Simulation summary

Formula; Symmetry; System; Functional; Remark; Result
beta-gallium sesquioxide; C2/m; W(Ga) center, charge +2, spin 1/2, on the Ga site with 6 O at a mean 2.00 Å, about Cs symmetry, nucleus: Ga with 4 O at 1.81 to 1.93 Å, 3.4 Å from the atom with the most spin; HSE06; the isotropic part lacks core polarization; "principal ⁶⁹Ga hyperfine value (smallest in size) 4.74 MHz; principal ⁶⁹Ga hyperfine value (middle in size) 4.84 MHz; principal ⁶⁹Ga hyperfine value (largest in size) 6.03 MHz"
wet-etch reaction in which NH3 in water breaks the Si-Si bond of silicon modeled as a SiH(SiH3)2-SiH3 cluster; -; 3 more waters included explicitly, 1 mol dm⁻³ etchant, proceeds directly with no adduct; ωB97M-V/SMD//B3LYP-D4; this method missed its lab check; "electronic energy of the reactant complex relative to the separated reactants -22.0 kJ/mol; electronic energy of the transition state relative to the separated reactants (Si-N forms, Si-Si breaks and H transfer) 114.4 kJ/mol; electronic energy of the product complex relative to the separated reactants -36.6 kJ/mol"
indium gallium zinc oxide (InGaZnO4); P2/m; (Va(Ga) + Si(Ga)) complex, Ga and Zn ordered in rows, charge -1, spin 1/2, about C1 symmetry, nucleus: Si with 4 O at 1.60 to 1.68 Å, part of the defect, 5.35 Å from the atom with the most spin; PBEsol on HSE06 geometries; "this charge is never the stable one; the isotropic part lacks core polarization"; "isotropic ²⁹Si hyperfine coupling a 0.19 MHz; axial ²⁹Si hyperfine coupling b (A∥ = a + 2b) -0.07 MHz"
wurtzite ZnO co-doped with Li (4.17% of cation sites) and Sc (4.17% of cation sites); -; fully relaxed, single Zn44Li2Sc2O48 SQS, single domain; r²SCAN; the same calculation in r2SCAN+rVV10 missed its lab check; "piezoelectric constant d33 13.7 pm/V; piezoelectric constant d31 -6.5 pm/V; piezoelectric constant d15 -12.6 pm/V; piezoelectric constant d33,f of a clamped film (along c) 6.71 pm/V"